r2SCAN molecular dynamics predicts that one impact of a neutral 75 eV Ar atom on pristine Si(100) in the p(2×2) asymmetric-dimer structure (incident along the normal, aimed at a point 0.1 Å from the middle of the widest gap between the top atoms, on a line that passes 2.00 Å from Si 1.4 Å below the top and 0.10 Å from Si 2.7 Å below the top, slab at 0 K, depths below the host's highest atom, negative above it) (remark: one trajectory, not a mean) has a kinetic energy (KE) of the substrate atoms at a simulation time of 0.7 fs of 0.00 eV, a kinetic energy (KE) of the substrate atoms at a simulation time of 4.1 fs of 0.00 eV, a kinetic energy (KE) of the substrate atoms at a simulation time of 7.5 fs of 0.00 eV, a kinetic energy (KE) of the substrate atoms at a simulation time of 10.9 fs of 0.01 eV, a kinetic energy (KE) of the substrate atoms at a simulation time of 14.4 fs of 0.06 eV and a kinetic energy (KE) of the substrate atoms at a simulation time of 18 fs of 0.61 eV. r2SCAN molecular dynamics gives one impact of a neutral 15 eV Ar atom on chlorinated HfO₂(-111) (monoclinic) with 2.3 terminal Cl and 6.9 bridging Cl per square nanometre (incident along the normal, aimed at a point 0.1 Å from the highest Hf atom, on a line that passes 0.10 Å from Hf at the top and 1.27 Å from O 1.5 Å below the top, slab at 0 K, depths below the host's highest atom, negative above it) (remark: one trajectory, not a mean) a kinetic energy (KE) of the substrate atoms at a simulation time of 54.8 fs of 5.80 eV, a kinetic energy (KE) of the substrate atoms at a simulation time of 68.4 fs of 5.08 eV, a kinetic energy (KE) of the substrate atoms at a simulation time of 81.9 fs of 4.74 eV, a kinetic energy (KE) of the substrate atoms at a simulation time of 95.1 fs of 3.82 eV, a kinetic energy (KE) of the substrate atoms at a simulation time of 108.2 fs of 3.42 eV and a kinetic energy (KE) of the substrate atoms at a simulation time of 121.3 fs of 3.49 eV. r2SCAN molecular dynamics gives one impact of a neutral 50 eV Ar atom on reconstructed clean β-Si₃N₄(0001) (incident along the normal, on a line that passes 0.67 Å from N 0.5 Å below the top and 1.64 Å from Si 0.9 Å below the top, slab at 0 K, depths below the host's highest atom, negative above it) (remark: one trajectory, not a mean) a kinetic energy (KE) of the substrate atoms at a simulation time of 0.8 fs of 0.00 eV, a kinetic energy (KE) of the substrate atoms at a simulation time of 5 fs of 0.00 eV, a kinetic energy (KE) of the substrate atoms at a simulation time of 9.2 fs of 0.05 eV, a kinetic energy (KE) of the substrate atoms at a simulation time of 13.6 fs of 1.46 eV, a kinetic energy (KE) of the substrate atoms at a simulation time of 18.7 fs of 5.40 eV and a kinetic energy (KE) of the substrate atoms at a simulation time of 24.7 fs of 10.43 eV. r2SCAN molecular dynamics gives one impact of a neutral 15 eV Ar atom on bare MgO(100) slab (incident along the normal, aimed at a point 0.1 Å from the middle of the widest gap between the top atoms, on a line that passes 1.40 Å from O at the top and 1.45 Å from Mg at the top, slab at 0 K, depths below the host's highest atom, negative above it) (remark: the total energy wasn't well conserved; one trajectory, not a mean) a kinetic energy (KE) of the substrate atoms at a simulation time of 74 fs of 2.75 eV, a kinetic energy (KE) of the substrate atoms at a simulation time of 107 fs of 6.08 eV, a kinetic energy (KE) of the substrate atoms at a simulation time of 125 fs of 6.86 eV, a kinetic energy (KE) of the substrate atoms at a simulation time of 138.7 fs of 4.09 eV, a kinetic energy (KE) of the substrate atoms at a simulation time of 151.8 fs of 4.18 eV and a kinetic energy (KE) of the substrate atoms at a simulation time of 164.9 fs of 4.50 eV. r2SCAN molecular dynamics predicts that one impact of a neutral 50 eV Ar atom on amorphous SiO₂ with 4.1 Si-CH₃ per nm² (incident along the normal, on a line that passes 0.98 Å from H 1.2 Å above the top and 1.54 Å from H 1.4 Å above the top, slab at 0 K, depths below the host's highest atom, negative above it) (remark: the total energy wasn't well conserved; one trajectory, not a mean; a learned potential made the glass) has a kinetic energy (KE) of the substrate atoms at a simulation time of 27.8 fs of 10.79 eV, a kinetic energy (KE) of the substrate atoms at a simulation time of 33 fs of 13.75 eV, a kinetic energy (KE) of the substrate atoms at a simulation time of 60.3 fs of 12.06 eV, a kinetic energy (KE) of the substrate atoms at a simulation time of 103.3 fs of 19.34 eV, a kinetic energy (KE) of the substrate atoms at a simulation time of 187.6 fs of 17.73 eV and a kinetic energy (KE) of the substrate atoms at a simulation time of 269.8 fs of 15.23 eV. r2SCAN molecular dynamics predicts that one impact of a neutral 35 eV Ar atom on bare Mo(110) (incident along the normal, aimed at a point 0.1 Å from the middle of the widest gap between the top atoms, on a line that passes 1.56 Å from Mo at the top and 1.72 Å from Mo at the top, slab at 0 K, depths below the host's highest atom, negative above it) (remark: one trajectory, not a mean) has a kinetic energy (KE) of the substrate atoms at a simulation time of 34.9 fs of 7.03 eV, a kinetic energy (KE) of the substrate atoms at a simulation time of 47.7 fs of 16.04 eV, a kinetic energy (KE) of the substrate atoms at a simulation time of 71 fs of 14.75 eV, a kinetic energy (KE) of the substrate atoms at a simulation time of 103.4 fs of 11.36 eV, a kinetic energy (KE) of the substrate atoms at a simulation time of 132.3 fs of 5.71 eV and a kinetic energy (KE) of the substrate atoms at a simulation time of 160.6 fs of 7.57 eV. r2SCAN molecular dynamics predicts that one impact of a neutral 50 eV Ar atom on uncovered Cu(111) substrate (incident at 30° from the normal, on a line that passes 0.53 Å from Cu at the top and 1.92 Å from Cu at the top, slab at 0 K, depths below the host's highest atom, negative above it) (remark: one trajectory, not a mean) has a kinetic energy (KE) of the substrate atoms at a simulation time of 25.3 fs of 9.91 eV, a kinetic energy (KE) of the substrate atoms at a simulation time of 30.3 fs of 31.65 eV, a kinetic energy (KE) of the substrate atoms at a simulation time of 52.9 fs of 26.48 eV, a kinetic energy (KE) of the substrate atoms at a simulation time of 74.1 fs of 23.84 eV, a kinetic energy (KE) of the substrate atoms at a simulation time of 84.5 fs of 21.81 eV and a kinetic energy (KE) of the substrate atoms at a simulation time of 105.2 fs of 14.77 eV.